Compound  Space group  Theory  Hole effective mass along [010] [m₀]  Hole effective mass along [100] [m₀]
C<sub>6</sub>H<sub>4</sub>Cl<sub>2</sub>N<sub>2</sub>NiS  Pmma  r²SCAN+rVV10  0.86  5.5